CuAu3 (Pm-3m), on the lattice of LiAu3 by PET-OMAD-S (machine-learned potential) => incompressibility 149 GPa
BeSeTeZn (P3m1, No. 156), -1.5% biaxial strain in the (0001) plane by PBEsol => incompressibility 69 GPa
CuAu-ordered AsGa$_{2}$P by PBEsol => incompressibility 78 GPa
Al$_{2}$AsGaP$_{2}$ (I$\bar{4}$m2, No. 119) by GFN1-xTB (tight binding) => incompressibility 68 GPa